Computed values

Crystal; Case; Theory; Remark; Result
amorphous In-Zn-O with In:Zn = 2:1; O atom (bonded to 2 In and 2 Zn at 1.94 to 2.33 Å), melt-quench model no. 1, without defects; HSE06 on r²SCAN geometries; "such values missed their lab check; a learned potential made the glass"; C_Q (e²qQ/h) of ¹⁷O 2.70 MHz
amorphous Ga-Zn oxide (Ga:Zn = 5:1); "O atom (bonded to 2 Ga and 1 Zn; 2.77 Å from the defect) at an O vacancy (charge +2; the missing O was bonded to 3 Ga; nearest metals Ga at 2.3 Å, Ga at 2.3 Å, Ga at 2.6 Å, Ga at 2.8 Å and Ga at 3.5 Å)"; LAK on r²SCAN geometries; "such values missed their lab check; a learned potential made the glass"; C_Q (e²qQ/h) of ¹⁷O 4.88 MHz
amorphous multicomponent oxide with In, Ga and Zn cations in a mole ratio of 4:2:3; "O atom (bonded to 2 In, 1 Ga and 1 Zn; 2.85 Å from the defect) at an O vacancy holding one H (charge +1; as H on metal; the missing O was bonded to 1 In, 1 Ga and 2 Zn; nearest metals Ga at 1.7 Å, Zn at 2.1 Å, In at 2.5 Å, Zn at 2.8 Å and Zn at 3.5 Å)"; r²SCAN; "such values missed their lab check; a learned potential made the glass; the sign means little, as η is near 1"; "C_Q (e²qQ/h) of ¹⁷O 2.91 MHz; electric-field-gradient (EFG) asymmetry η 0.99"
non-crystalline InGaZnO4; "O atom (bonded to 2 Ga and 2 Zn; 2.75 Å from the defect) at interstitial H (charge -1; as H on metal; nearest metals Zn at 1.7 Å, Zn at 1.8 Å, Ga at 3.0 Å, Ga at 3.0 Å and Zn at 3.2 Å)"; HSE06 on r²SCAN geometries; "such values missed their lab check; a learned potential made the glass; usually not the lowest form at this charge"; C_Q (e²qQ/h) of ¹⁷O 1.93 MHz
amorphous multicomponent oxide with In, Ga and Zn cations in a mole ratio of 3:1:1; "O atom (bonded to 3 In and 1 Ga; 3.84 Å from the defect) at an O vacancy holding one H (charge +1; as H on metal; the missing O was bonded to 2 In and 2 Zn; nearest metals Zn at 2.0 Å, In at 2.1 Å, In at 2.4 Å, Zn at 2.6 Å and Zn at 3.1 Å)"; LAK on r²SCAN geometries; "such values missed their lab check; a learned potential made the glass"; C_Q (e²qQ/h) of ¹⁷O 2.98 MHz
amorphous multicomponent oxide with In, Ga and Zn cations in a mole ratio of 1:1:2; "O atom (bonded to 1 Ga and 2 Zn; to 1 In, 1 Ga and 2 Zn without the defect; 3.27 Å from the defect) at an O vacancy (charge +2; the missing O was bonded to 1 In, 1 Ga and 2 Zn; nearest metals Zn at 2.4 Å, In at 2.4 Å, Zn at 2.6 Å, Ga at 2.8 Å and Ga at 3.6 Å)"; HSE06 on r²SCAN geometries; "such values missed their lab check; a learned potential made the glass; includes a lasting rearrangement of the glass; the sign means little, as η is near 1"; C_Q (e²qQ/h) of ¹⁷O 4.68 MHz
amorphous multicomponent oxide with In, Ga and Zn cations in a mole ratio of 1:2:1; O atom (bonded to 2 Ga and 1 Zn at 1.85 to 2.03 Å), melt-quench model no. 4, without defects; HSE06 on r²SCAN geometries; "such values missed their lab check; a learned potential made the glass"; C_Q (e²qQ/h) of ¹⁷O 5.81 MHz
amorphous multicomponent oxide with In, Ga and Zn cations in a mole ratio of 1:3:6; "O atom (bonded to 1 Ga and 2 Zn; 2.81 Å from the defect) at an O vacancy (charge +2; the missing O was bonded to 2 Ga and 1 Zn; nearest metals Ga at 1.8 Å, Zn at 2.0 Å, Ga at 2.7 Å, Zn at 3.0 Å and Zn at 3.5 Å)"; r²SCAN; "such values missed their lab check; a learned potential made the glass; includes a lasting rearrangement of the glass; the sign means little, as η is near 1"; "C_Q (e²qQ/h) of ¹⁷O 3.76 MHz; electric-field-gradient (EFG) asymmetry η 0.90"